First-principles data

According to r²SCAN, LaSc2Zr (R3m) has a n(Zr 4d) per atom summed over filled states of 3.1 and an occupied Zr 4d band centre relative to EF of -1.15 eV.
At the r2SCAN+rVV10 level, SnRbSe₂S (P1̄) shows a n(Rb 4p) per atom summed over filled states of 6.0, a centroid of the occupied Rb 4p PDOS (E_VBM = 0) of -10.62 eV, a n(Sn 5s) per atom summed over filled states of 1.2, a centroid of the occupied Sn 5s PDOS (E_VBM = 0) of -7.93 eV, a n(Sn 5p) per atom summed over filled states of 2.0 and a n(Se 4p) per atom summed over filled states of 4.5.
According to r²SCAN, AlAu₄Ag₂Y (R3̄m) has a n(Al 3p) per atom summed over filled states of 2.5 and an occupied Al 3p band centre relative to EF of -4.16 eV.
At the r²SCAN level, SrAuGe3 (I4mm) shows a n(Au 5d) per atom summed over filled states of 9.6, an occupied Au 5d band centre relative to EF of -5.57 eV, a n(Ge 4s) per atom summed over filled states of 1.6, an occupied Ge 4s band centre relative to EF of -8.50 eV, a n(Ge 4p) per atom summed over filled states of 2.9 and an occupied Ge 4p band centre relative to EF of -3.55 eV.
According to r²SCAN, AgTaTeO6 (P-31c) has a n(Ag 4d) per atom summed over filled states of 9.9, a centroid of the occupied Ag 4d PDOS (E_VBM = 0) of -1.05 eV, a n(Ta 5d) per atom summed over filled states of 2.3, a centroid of the occupied Ta 5d PDOS (E_VBM = 0) of -5.07 eV, a n(Te 5s) per atom summed over filled states of 0.7 and a centroid of the occupied Te 5s PDOS (E_VBM = 0) of -10.64 eV.
At the r²SCAN level, La₂OS₂ (Ibam) shows a n(La 5d) per atom summed over filled states of 1.5, a centroid of the occupied La 5d PDOS (E_VBM = 0) of -2.65 eV, a n(La 4f) per atom summed over filled states of 0.2, a centroid of the occupied La 4f PDOS (E_VBM = 0) of -1.56 eV, a n(O 2p) per atom summed over filled states of 4.7 and a centroid of the occupied O 2p PDOS (E_VBM = 0) of -2.64 eV.
According to r²SCAN, Ga₄Ir₂RuMg (R3̄m) has a n(Ga 4p) per atom summed over filled states of 2.3 and an occupied Ga 4p band centre relative to EF of -4.44 eV.
At the r²SCAN level, KAg₃CdC₆N₆ (P312) shows a n(C 2p) per atom summed over filled states of 2.5, a centroid of the occupied C 2p PDOS (E_VBM = 0) of -3.44 eV, a n(N 2p) per atom summed over filled states of 3.7 and a centroid of the occupied N 2p PDOS (E_VBM = 0) of -3.42 eV.